aqueous reaction between the HF2⁻ anion and Si(CH2SiH3)(OH)2-CH2SiH3 (a cluster analogue of SiC or SiCO) that breaks the Si–C linkage, associative attack at 1 molar etchant, with 3 more water molecules included explicitly | ωB97M-V/C-PCM//B3LYP-D4 (remark: this method missed its lab check; the change with temperature is unreliable) | log10(k_Eyring/s⁻¹) per bond at 80 °C with 1 mol/L etchant -10.3
the aqueous cleavage of the Si-N bond of Si(NH2)3-NH2 (a cluster model of silicon nitride) by H3PO4, 3 further explicit waters, etchant at 1 mol/L, associative path | ωB97M-V/C-PCM//B3LYP-D4 (remark: this method missed its lab check; the change with temperature is unreliable; ωB97M-V's Si-N barriers are far below those from measured etch rates) | log10(k_Eyring/s⁻¹) per bond at 80 °C with 1 mol/L etchant 5.0 | log10(k_Eyring/s⁻¹) per bond at 160 °C with 1 mol/L etchant 6.5
the aqueous cleavage of the Si-Ge bond of Si(OSiH3)3-GeH3 (a cluster model of SiGe under its native oxide) by HF2⁻, 3 further explicit waters, etchant at 1 mol/L, associative path | ωB97M-V/C-PCM//B3LYP-D4 (remark: this method missed its lab check; the change with temperature is unreliable; B3LYP-D4 and ωB97M-V disagree, so the saddle may be misplaced; ωB97M-V's barriers for Ge and SiGe are far above those from measured etch rates) | log10(k_Eyring/s⁻¹) per bond at 80 °C with 1 mol/L etchant 1.7
the aqueous cleavage of the Sn-O bond of Sn(OH)3-OSn(OH)3 (a cluster model of SnO2) by HF2⁻ with NH4⁺, 3 further explicit waters, etchant at 1 mol/L, its parts already together, a path on which the metal first binds the new group | LC-ωPBE-D3(BJ)/SMD//B3LYP-D4 (remark: this method missed its lab check; the change with temperature is unreliable; the metal has fewer neighbors than in many solids, so may react far more easily than its film; the metal may hold too few waters; ωB97M-V's barriers on metals are below measured ones; forms with a further bridge, which can be much lower, were left out) | lg(k/s⁻¹) per bond from Eyring theory at 80 °C and c(preassociated etchant) = 1 mol/L 4.7
aqueous cleavage of the Si-O bond of Si(CH3)3-OSi(OH)3 (a cluster model of a silylated oxide or low-k film) by two HF, direct reaction with 1 M pre-associated etchant without forming an adduct, 3 extra explicit solvent waters | LC-ωPBE-D3(BJ)/SMD//B3LYP-D4 (remark: this method missed its lab check; the change with temperature is unreliable) | lg(k/s⁻¹) per bond from Eyring theory at 80 °C and c(preassociated etchant) = 1 mol/L -2.9
HCl attack on an In(OH)F(H2O)-OIn(OH)2(H2O) cluster representing In2O3 with In–O bond rupture in aqueous medium, with 3 extra waters treated explicitly, 1 mol L⁻¹ preassembled etchant, metal first coordinates the incoming group | ωB97M-V/C-PCM//B3LYP-D4 (remark: this method missed its lab check; the change with temperature is unreliable; the metal has fewer neighbors than in many solids, so may react far more easily than its film; the metal may hold too few waters; ωB97M-V's barriers on metals are below measured ones; forms with a further bridge, which can be much lower, were left out) | lg(k/s⁻¹) per bond from Eyring theory at 80 °C and c(preassociated etchant) = 1 mol/L 3.8
the aqueous cleavage of the Hf-O bond of Hf(OH)3-OY(OH)2(H2O) (a cluster model of doped or mixed HfO2) by HF with H3O⁺, 3 further explicit waters, etchant at 1 mol/L, its parts already together, a path on which the metal first binds the new group | ωB97M-V/C-PCM//B3LYP-D4 (remark: this method missed its lab check; the change with temperature is unreliable; the metal has fewer neighbors than in many solids, so may react far more easily than its film; the metal may hold too few waters; ωB97M-V's barriers on metals are below measured ones; forms with a further bridge, which can be much lower, were left out) | lg(k/s⁻¹) per bond from Eyring theory at 80 °C and c(preassociated etchant) = 1 mol/L 2.3
wet-etch step in which aqueous OH⁻ breaks the In-Sb bond of the InSb cluster model In(OH)2(H2O)-SbH2, 3 extra explicit H2O, [etchant] = 1 M, hydrolysis pathway | r2SCAN-D4/SMD//B3LYP-D4 (remark: this method missed its lab check; the change with temperature is unreliable; the metal has fewer neighbors than in many solids, so may react far more easily than its film; the metal may hold too few waters; ωB97M-V's barriers on metals are below measured ones) | log10(k_Eyring/s⁻¹) per bond at 80 °C with 1 mol/L etchant -4.0